Simulation summary

We ran rVV10 on tetragonal BaPd2PSb in P4mm, tetragonal (lattice parameters set to BaPd2PAs values) and found that its density of states within about 0.2 eV of the Fermi level is 0.397 states/eV per atom.

When cubic Ba2CeRuO6 in Fm-3m, cubic is calculated with PBEsol, the formation energy is -2.59 eV per atom.

When Al2NP in P3m1 is calculated with PBE, the shear modulus (Hill average) is 56.12 GPa, the Young's modulus (Hill average) is 144.1 GPa, the elastic constant C11 is 177.9 GPa, the elastic constant C12 is 77.36 GPa, the elastic constant C13 is 62.47 GPa and the elastic constant C33 is 245.8 GPa.

We ran PBE on rhombohedral Li4AgInSn2 in R-3m, rhombohedral (+0.75% uniaxial deformation along [11-20]) and found that its density of states within about 0.2 eV of the Fermi level is 0.336 states/eV per atom, its energy relative to the unstrained cell is 0.129 meV/atom and its uniaxial stress, positive in tension is 0.375 GPa.

We ran AM05 on TiSiO4 in Cmmm and found that its electron effective mass is 0.83 electron masses.

We ran GFN1-xTB (tight binding) on Al4SbAs3 in P-43m (+1.5% biaxial strain in the (001) plane) and found that its energy relative to the unstrained cell is 2.130 meV/atom and its mean in-plane stress, positive in tension is 0.972 GPa.

When orthorhombic InCuO in Cmme, orthorhombic (under 6 GPa) is calculated with PBE, the density of states within about 0.2 eV of the Fermi level is 0.138 states/eV per atom.

We ran MEAM (force field) on tetragonal CoAl3 in P4/mmm, tetragonal ((001) in-plane biaxial strain of +2.4%, no out-of-plane cell relaxation) and found that its lowest optical phonon at the zone centre (negative if imaginary) is 117.5 cm⁻¹.

When chalcopyrite silver gallium sulfide in I-42d, tetragonal ((001) in-plane biaxial strain of +3%, no out-of-plane cell relaxation) is calculated with PBE0@PBE, the theoretical band gap is 2.51 eV. When unstrained AgGaS2 (I-42d) is measured, the band gap is 2.73 eV.

We ran PBEsol on CuAu-I-type Ga2SbAs ((100)-plane biaxial strain: -0.8%) and found that its lowest optical phonon at the zone centre (negative if imaginary) is 56.89 cm⁻¹.

We ran PBE+U on trigonal Gd4Mn2P5 in P-3m1, trigonal and found that its volume is 20.6 Å³ per atom.

We ran revPBE+D3(BJ) on monoclinic Zn3SSeTe in Cm, monoclinic (-2.4% uniaxial deformation along [010]) and found that its theoretical band gap is 1.19 eV.